First-principles data

| Compound | System | Theory | Remark | Change on doping in the vacuum-level step (polarization's positive face minus polarization's negative face) [eV] |
|---|---|---|---|---|
| a free-standing (0001) film of 7 cation layers cut from wurtzite (P63mc) AlN | 2×2 cell, with 3 × (OH⁻ added on the positive face and H⁺ added on the negative face), doped with 1 La for Al per 33 Å² cell, dopants in the middle layers | PBEsol on r2SCAN+rVV10 geometries | not checked against measurements; sensitive to the arrangement of H; its sign can depend on which middle layer the dopants took | -0.23 |